Computed values

Calculations on the conversion of surface-bound CH$_3$CH$_2$OH to surface-bound CH$_2$CH$_2$OH and one H adatom on Ir(111) with acac preadsorbed at an areal density of 3.1 nm⁻² (1.61 nm² cell, acac: acetylacetonate) with harmonic transition-state theory on optB88-vdW//rev-vdW-DF2 (remark: the same calculation in rev-vdW-DF2 missed its lab check on clean surfaces' barriers; the layer has a lower arrangement that the search missed; the layer rearranges into a higher form than its reference, and a lower one may exist; the search may have missed a lower arrangement of the layer) yield a decadic logarithm of the forward rate coefficient in s⁻¹ at 200 °C of 0.8, a decadic logarithm of the forward rate coefficient in s⁻¹ at 300 °C of 2.8, a decadic logarithm of the forward rate coefficient in s⁻¹ at 400 °C of 4.2 and a log10 of the reactive sticking coefficient at 300 °C, neglecting site blocking by the layer of -11.6.
With harmonic transition-state theory on rev-vdW-DF2, we obtain for the reaction CH$_3$CH$_2$OH* → CH$_2$CH$_2$OH* + H* on Ru(0001) precovered with 1.3 DMBD per nm² (1.59 nm² cell, dmbd: 2,3-dimethylbutadiene) (remark: this method missed its lab check on clean surfaces' barriers) a decadic logarithm of the forward rate coefficient in s⁻¹ at 200 °C of 6.4, a decadic logarithm of the forward rate coefficient in s⁻¹ at 300 °C of 7.4, a decadic logarithm of the forward rate coefficient in s⁻¹ at 400 °C of 8.1 and a log10 of the reverse rate coefficient in s⁻¹ per surface site at 300 °C, for unit coverages of the reacting species of 6.3.
Calculations on the formation of 2 NH$_2$* from N$_2$H$_4$* on Mo(321) at a precoverage of 12.6 NH nm⁻² (cell cross-section 1.11 nm^2) with harmonic transition-state theory on RPBE//rev-vdW-DF2 (remark: the barrier may be too high, as the path starts above the reactants' lowest state) yield a decadic logarithm of the forward rate coefficient in s⁻¹ at 200 °C of 6.9, a decadic logarithm of the forward rate coefficient in s⁻¹ at 300 °C of 7.9, a decadic logarithm of the forward rate coefficient in s⁻¹ at 400 °C of 8.6 and a log10 of the reverse rate coefficient in s⁻¹ per surface site at 300 °C, for unit coverages of the reacting species of -25.2.
Calculations on the reaction CH3OH* → CH3* + OH* on Rh(211) precovered with 5.6 Cl per nm² (1.07 nm² cell) with harmonic transition-state theory on rev-vdW-DF2 (remark: this method missed its lab check on clean surfaces' barriers) yield a decadic logarithm of the forward rate coefficient in s⁻¹ at 200 °C of -6.7, a decadic logarithm of the forward rate coefficient in s⁻¹ at 300 °C of -3.4, a decadic logarithm of the forward rate coefficient in s⁻¹ at 400 °C of -1.0, a log10 of the reverse rate coefficient in s⁻¹ per surface site at 300 °C, for unit coverages of the reacting species of -1.8 and a log10 of the reactive sticking coefficient at 300 °C, neglecting site blocking by the layer of -13.8.
Calculations on the reaction Al(CH3CH(CH2)CH3)(dmap)* → Al(dmap)* + CH3CH(CH2)CH3* on Al/Cu-terminated η2-CuAl(001) (axes b < c < a) (dmap: 1-dimethylamino-2-propoxide) with harmonic transition-state theory on optB88-vdW//rev-vdW-DF2 (remark: the same calculation in rev-vdW-DF2 missed its lab check on barriers) yield a decadic logarithm of the forward rate coefficient in s⁻¹ at 200 °C of 3.1, a decadic logarithm of the forward rate coefficient in s⁻¹ at 300 °C of 4.8, a decadic logarithm of the forward rate coefficient in s⁻¹ at 400 °C of 6.0 and a log10 of the reverse rate coefficient in s⁻¹ per surface site at 300 °C, for unit coverages of the reacting species of 4.3.
Calculations on the reaction CH2NH2* → CH2* + NH2* on Al-terminated Ni2Al3(10-11) with harmonic transition-state theory on RPBE//rev-vdW-DF2 yield a decadic logarithm of the forward rate coefficient in s⁻¹ at 200 °C of 1.0, a decadic logarithm of the forward rate coefficient in s⁻¹ at 300 °C of 3.4, a decadic logarithm of the forward rate coefficient in s⁻¹ at 400 °C of 5.0 and a log10 of the reverse rate coefficient in s⁻¹ per surface site at 300 °C, for unit coverages of the reacting species of -7.9.
With harmonic transition-state theory on optB88-vdW//rev-vdW-DF2, we obtain for the surface reaction SiH$_3$Cl* → SiH$_2$Cl* + H* on silicon-terminated CoSi$_2$(111) precovered with 6.3 CH$_2$CHCH$_2$/nm² (cell cross-section 1.12 nm^2) (remark: the same calculation in rev-vdW-DF2 missed its lab check on clean surfaces' barriers; the surface itself rearranges; the barrier may be too high, as the path starts above the reactants' lowest state; the layer rearranges into a higher form than its reference, and a lower one may exist; the search may have missed a lower arrangement of the layer; a lower path may have been missed; DFT didn't follow the whole path) a decadic logarithm of the forward rate coefficient in s⁻¹ at 200 °C of -11.7, a decadic logarithm of the forward rate coefficient in s⁻¹ at 300 °C of -7.8 and a decadic logarithm of the forward rate coefficient in s⁻¹ at 400 °C of -5.0.
Calculations on the reaction Ni(dmap)2* → Ni(CH3N(CH3)CHCH(CH3)O)(dmap)* + H* on Ni/Si-terminated NiSi(111) precovered with 5.2 Cl per nm² (1.54 nm² cell, dmap: 1-dimethylamino-2-propoxide) with harmonic transition-state theory on r2SCAN+rVV10//rev-vdW-DF2 (remark: the same calculation in rev-vdW-DF2 missed its lab check on clean surfaces' barriers; the layer rearranges into a higher form than its reference, and a lower one may exist; the search may have missed a lower arrangement of the layer; may be too fast, as any rise to the separated fragments isn't counted) yield a decadic logarithm of the forward rate coefficient in s⁻¹ at 200 °C of 0.8, a decadic logarithm of the forward rate coefficient in s⁻¹ at 300 °C of 3.0, a decadic logarithm of the forward rate coefficient in s⁻¹ at 400 °C of 4.5 and a log10 of the reactive sticking coefficient at 300 °C, neglecting site blocking by the layer of 0.0.
Calculations on the reaction Zr(CH3O)(MeCp)(CH3)* → Zr(CH3O)(CH3)* + (MeCp)* on Si-terminated ZrSi2(021) (axes c < a < b) with harmonic transition-state theory on r2SCAN+rVV10//rev-vdW-DF2 (remark: the same calculation in rev-vdW-DF2 missed its lab check on barriers) yield a decadic logarithm of the forward rate coefficient in s⁻¹ at 200 °C of -6.8, a decadic logarithm of the forward rate coefficient in s⁻¹ at 300 °C of -2.8, a decadic logarithm of the forward rate coefficient in s⁻¹ at 400 °C of 0.0 and a log10 of the reverse rate coefficient in s⁻¹ per surface site at 300 °C, for unit coverages of the reacting species of 2.5.
With harmonic transition-state theory on RPBE//rev-vdW-DF2, we obtain for dissociation of adsorbed CH$_3$C(CH$_2$)N into CH$_2$C(CH$_2$)N* and H* on Al-terminated NiAl(100) a decadic logarithm of the forward rate coefficient in s⁻¹ at 200 °C of 3.8, a decadic logarithm of the forward rate coefficient in s⁻¹ at 300 °C of 5.3, a decadic logarithm of the forward rate coefficient in s⁻¹ at 400 °C of 6.4 and a log10 of the reverse rate coefficient in s⁻¹ per surface site at 300 °C, for unit coverages of the reacting species of -1.8.
Calculations on the reaction Ni(CH2CHCH2)(Cp)* → Ni(CH2CCH2)(Cp)* + H* on Ni-terminated δ-Ni2Si(100) (axes b < a < c) precovered with 5.7 CH3 per nm² (cell cross-section 1.05 nm^2) with harmonic transition-state theory on r2SCAN+rVV10//rev-vdW-DF2 (remark: the same calculation in rev-vdW-DF2 missed its lab check on clean surfaces' barriers; the layer rearranges into a higher form than its reference, and a lower one may exist; may be too fast, as any rise to the separated fragments isn't counted) yield a decadic logarithm of the forward rate coefficient in s⁻¹ at 200 °C of 5.3, a decadic logarithm of the forward rate coefficient in s⁻¹ at 300 °C of 6.6 and a decadic logarithm of the forward rate coefficient in s⁻¹ at 400 °C of 7.6.
Calculations on the reaction MoOCl4* + SiCl3* → MoOCl3* + SiCl4* on Mo/Si-terminated tetragonal MoSi2(110) with harmonic transition-state theory on r2SCAN+rVV10//rev-vdW-DF2 (remark: the same calculation in rev-vdW-DF2 missed its lab check on barriers) yield a log10 of the forward rate constant in s⁻¹ at 200 °C, per site at unit coverages of 6.3, a log10 of the forward rate constant in s⁻¹ at 300 °C, per site at unit coverages of 7.4, a log10 of the forward rate constant in s⁻¹ at 400 °C, per site at unit coverages of 8.2 and a log10 of the reverse rate coefficient in s⁻¹ per surface site at 300 °C, for unit coverages of the reacting species of 4.6.
Calculations on the reaction Hf(NH)F3* + H* → Hf(NH)F2* + HF* on the Hf/N-terminated HfN(100) surface with harmonic transition-state theory on rev-vdW-DF2 (remark: this method missed its lab check on barriers; freeing the products takes more than this barrier; a much lower path may exist; no saddle, and the path may rise further; a reactant or product has no intact minimum) yield a log10 of the forward rate constant in s⁻¹ at 200 °C, per site at unit coverages of -19.7, a log10 of the forward rate constant in s⁻¹ at 300 °C, per site at unit coverages of -13.9 and a log10 of the forward rate constant in s⁻¹ at 400 °C, per site at unit coverages of -9.8.
With harmonic transition-state theory on optB88-vdW//rev-vdW-DF2, we obtain for the reaction Co(tmeda)Cl2* → Co(CH3N(CH2)CH2CH2N(CH3)CH3)Cl2* + H* on Co/Si-terminated CoSi(100) precovered with 3.8 I per nm² (1.56 nm² cell, tmeda: tetramethylethylenediamine) (remark: the same calculation in rev-vdW-DF2 missed its lab check on clean surfaces' barriers; the search may have missed a lower arrangement of the layer; may be too fast, as any rise to the separated fragments isn't counted) a decadic logarithm of the forward rate coefficient in s⁻¹ at 200 °C of -2.7, a decadic logarithm of the forward rate coefficient in s⁻¹ at 300 °C of -0.1 and a decadic logarithm of the forward rate coefficient in s⁻¹ at 400 °C of 1.7.
Calculations on the reaction Ti(CH3)2Cp2* → Ti(CH2)(CH3)Cp2* + H* on Si-terminated C54-TiSi2(111) precovered with 17.6 Ti per nm² (cell cross-section 1.82 nm^2) with harmonic transition-state theory on rev-vdW-DF2 (remark: this method missed its lab check on clean surfaces' barriers; the program warned about an electronic state; it may split as it lands; may be too fast, as any rise to the separated fragments isn't counted) yield a decadic logarithm of the forward rate coefficient in s⁻¹ at 200 °C of 10.9, a decadic logarithm of the forward rate coefficient in s⁻¹ at 300 °C of 11.2 and a decadic logarithm of the forward rate coefficient in s⁻¹ at 400 °C of 11.5.
With harmonic transition-state theory on r2SCAN+rVV10//rev-vdW-DF2, we obtain for the reaction AlH* → Al* + H* on Al/Cu-terminated θ-CuAl2(101) (remark: the same calculation in rev-vdW-DF2 missed its lab check on barriers) a decadic logarithm of the forward rate coefficient in s⁻¹ at 200 °C of 9.6, a decadic logarithm of the forward rate coefficient in s⁻¹ at 300 °C of 10.1, a decadic logarithm of the forward rate coefficient in s⁻¹ at 400 °C of 10.5 and a log10 of the reverse rate coefficient in s⁻¹ per surface site at 300 °C, for unit coverages of the reacting species of 6.8.
Calculations on the reaction TaI5* + H* → TaI4* + HI* on Al-terminated Al3Ta(110) precovered with 17.2 H per nm² (1.4 nm² cell) with harmonic transition-state theory on rev-vdW-DF2 (remark: this method missed its lab check on clean surfaces' barriers; the surface itself rearranges; it may split as it lands; the barrier may be too high, as the path starts above the reactants' lowest state; the layer rearranges into a higher form than its reference, and a lower one may exist; the search may have missed a lower arrangement of the layer; may include a further rebuilding of the surface; the path's real top is probably higher; only an estimate, as no saddle converged; may be too fast, as any rise to the separated fragments isn't counted) yield a log10 of the forward rate constant in s⁻¹ at 200 °C, per site at unit coverages of -19.0, a log10 of the forward rate constant in s⁻¹ at 300 °C, per site at unit coverages of -13.3 and a log10 of the forward rate constant in s⁻¹ at 400 °C, per site at unit coverages of -9.4.
Calculations on C$_2$H$_6$(ads) → 2 CH$_3$(ads) on RuAl(110) with Al/Ru termination with harmonic transition-state theory on optB88-vdW//rev-vdW-DF2 (remark: the same calculation in rev-vdW-DF2 missed its lab check on barriers; only an estimate, as no saddle converged) yield a decadic logarithm of the forward rate coefficient in s⁻¹ at 200 °C of -11.5, a decadic logarithm of the forward rate coefficient in s⁻¹ at 300 °C of -7.4, a decadic logarithm of the forward rate coefficient in s⁻¹ at 400 °C of -4.5, a log10 of the reverse rate coefficient in s⁻¹ per surface site at 300 °C, for unit coverages of the reacting species of -4.5 and a log10 of the probability of reaction per surface impingement from the gas at 300 °C of -18.8.
With harmonic transition-state theory on rev-vdW-DF2, we obtain for the SiHCl$_2$–H bond-breaking step SiH$_2$Cl$_2$* → SiHCl$_2$* + H* on Si-terminated t-WSi$_2$(112) with 4.0 N(CH$_3$)$_2$ nm⁻² preadsorbed (cell cross-section 1.24 nm^2) (remark: this method missed its lab check on clean surfaces' barriers; the barrier may be too high, as the path starts above the reactants' lowest state) a decadic logarithm of the forward rate coefficient in s⁻¹ at 200 °C of 2.3, a decadic logarithm of the forward rate coefficient in s⁻¹ at 300 °C of 3.8, a decadic logarithm of the forward rate coefficient in s⁻¹ at 400 °C of 4.9, a log10 of the reverse rate coefficient in s⁻¹ per surface site at 300 °C, for unit coverages of the reacting species of -0.1 and a log10 of the reactive sticking coefficient at 300 °C, neglecting site blocking by the layer of -9.6.
With harmonic transition-state theory on rev-vdW-DF2, we obtain for SiH$_3$Cl(ads) → SiH$_2$Cl(ads) + H(ads) on Mo$_3$Si(110) (Si termination, Br precoverage 7.4 nm⁻²) (cell cross-section 1.35 nm^2) (remark: this method missed its lab check on clean surfaces' barriers; the layer rearranges into a higher form than its reference, and a lower one may exist) a decadic logarithm of the forward rate coefficient in s⁻¹ at 200 °C of 2.6, a decadic logarithm of the forward rate coefficient in s⁻¹ at 300 °C of 4.0, a decadic logarithm of the forward rate coefficient in s⁻¹ at 400 °C of 5.1, a log10 of the reverse rate coefficient in s⁻¹ per surface site at 300 °C, for unit coverages of the reacting species of 9.6 and a log10 of the reactive sticking coefficient at 300 °C, neglecting site blocking by the layer of -8.8.